{"formula": "Ba₄MnRuO₈", "sg": "Cmmm, #65", "xc": "r2SCAN+SOC", "μ_orb of Ru (spins ∥ a) [μB]": -0.006, "orbital moment per Ru atom (M ∥ c) [μB]": -0.006}
{"formula": "ZrCoGe", "sg": "P4/nmm, #129", "xc": "r2SCAN+SOC", "μ_orb of Zr (spins ∥ a) [μB]": -0.009}